HSE03 gives the (0001) surface of TaCo3 [P63/mmc] (4.1 Å film) a calculated band gap of 0.00 eV.